DFT results

(001) monoclinic GeSi surface (C2/m), 20.1 Å thick hydrogen-passivated film by LDA → ionization potential 4.30 eV
Ga2AlAs3 (P3m1), (11-20) surface, 10.1 Å film by HSE → electron affinity 4.14 eV
Sc2InAlN4 (C2/m) by GGA-PBE (remark: without LO-TO splitting) → highest phonon wavenumber at q = 0 (without LO–TO splitting) 640 cm^-1
(001) orthorhombic Co₄Fe surface (Immm), 12.6 Å thick layer by vdW-DF-cx → magnetic moment 1.84 Bohr magnetons per atom
(100) orthorhombic SbTe₄V surface (Pmn2₁), 7.2 Å thick layer by PW91 → mean density of states in a window of roughly ±0.2 eV centred on E_F 0.599 states/eV per atom
FeCoPdNi (Pmmm), Ag substituting for Fe, 25% Ag by GGA-PBEsol → lattice parameter along the a axis 3.579 Å, length of lattice vector b 3.643 Å, c-axis lattice parameter 3.715 Å, average distance from the impurity site to the 12 nearest atoms 2.636 Å, volumetric strain based on volume per atom 2.962 %
rhombohedral As₄Ga₄InSb (R3m) by GGA-PBEsol → lattice parameter along the a axis 4.132 Å, c-axis lattice parameter 50.65 Å, mass per unit volume 5.421 g/cm³, mean distance to the closest neighbouring atom 2.487 Å, shortest interatomic distance 2.432 Å
rhombohedral Bi₃Se₄ (R-3m), Pb atom occupying a Bi lattice site (site 1 of 2), 1 in every 12 substituted by PBE+D3(BJ) → lattice parameter along the a axis 4.284 Å, c-axis lattice parameter 37.59 Å, average distance from the impurity site to the 6 nearest atoms 3.040 Å, volumetric strain based on volume per atom 0.237 %
GaAl5N6 (P31m), (10-10) surface, 14.1 Å film by PBE+D3 → calculated E_g^dir 2.918 eV
monoclinic Mo₂S₆W (Cm), 2D form, 2L by HSE06@PBE → calculated E_g^dir 2.199 eV
tetragonal Cu₂STe (P4mm), 2D form, 3L by PBE+D3 → mean density of states in a window of roughly ±0.2 eV centred on E_F 0.664 states/eV per atom
(010) orthorhombic HfO₄Ti surface (P2₁2₁2), 7.6 Å thick layer by rSCAN → ionization potential 6.85 eV